Q: What does r2SCAN+rVV10 shifted to the HSE06 gap give for orthorhombic Cs1 Ga1 Ge1 Se3 in Cmcm?
A: The calculated onset above band gap is 0.40 eV, the onset of direct absorption at 10 per μm is 1.47 eV, the direct absorption at 589 nm is 11 per μm and the efficiency of an ideal solar cell 0.5 μm thick by direct absorption is 21.0 %.

Task: estimate the r2SCAN+rVV10 shifted to the HSE06 gap result for hexagonal S1 Se1 Sn1 in P6₃mc.
Answer: calculated onset above band gap 0.69 eV, onset of direct absorption at 10 per μm 2.51 eV, direct absorption at 589 nm 0.55 per μm and efficiency of an ideal solar cell 0.5 μm thick by direct absorption 13.6 %

Q: What does r2SCAN+U shifted to the HSE06 gap give for rhombohedral Mn1 Np1 O6 Zn2 in R3̄?
A: The calculated onset above band gap is 0.28 eV, the onset of direct absorption at 10 per μm is 1.87 eV, the direct absorption at 589 nm is 22 per μm and the efficiency of an ideal solar cell 0.5 μm thick by direct absorption is 22.0 %.

Q: What does r2SCAN+rVV10 shifted to the HSE06 gap give for K4BiNp3S8 in R-3m?
A: The calculated onset above band gap is 0.03 eV, the onset of direct absorption at 10 per μm is 1.89 eV, the direct absorption at 589 nm is 16 per μm and the efficiency of an ideal solar cell 0.5 μm thick by direct absorption is 29.0 %.